r2SCAN+rVV10 gives CmSI (R-3m) an EFG V_zz (S) of -0.70 ×10²¹ V/m², an EFG asymmetry parameter η at the S site of 0.00, an abs(C_Q) for S of 1.17 MHz, a maximum sulfur nuclear quadrupole resonance (NQR) frequency of 0.585 MHz, an EFG V_zz (I) of -2.45 ×10²¹ V/m² and an EFG asymmetry parameter η at the I site of 0.11.

r2SCAN+rVV10 gives Sn2PbCaCl8 (P-1) an EFG V_zz (Sn) of -7.44 ×10²¹ V/m² and an EFG asymmetry parameter η at the Sn site of 0.39.

r2SCAN+rVV10 gives GeIrS4 (C2/m) an EFG V_zz (Ge) of -4.91 ×10²¹ V/m², an EFG asymmetry parameter η at the Ge site of 0.59, an abs(C_Q) for Ge of 23.2 MHz and a maximum germanium nuclear quadrupole resonance (NQR) frequency of 3.76 MHz.

r2SCAN gives CaTiRh (P4/nmm) an EFG V_zz (Ca) of -0.71 ×10²¹ V/m², an EFG asymmetry parameter η at the Ca site of 0.00, an abs(C_Q) for Ca of 0.703 MHz, a maximum calcium nuclear quadrupole resonance (NQR) frequency of 0.151 MHz, an EFG V_zz (Ti) of 2.74 ×10²¹ V/m² and an EFG asymmetry parameter η at the Ti site of 0.00.